Calculations on Na3InI5Cl (P1) with PBEsol yield a shear modulus (Hill average) of 5.25 GPa, a Young's modulus (Hill average) of 14.19 GPa, a highest zone-centre vibration of the computed cell of 194.4 cm⁻¹, an energy of mixing from Na3InCl6 and Na3InI6 in the R-3 structure of 5.368 meV/atom, a Poisson's ratio (Hill average) of 0.352 and a longitudinal speed of sound in a polycrystal of 2.384 km/s.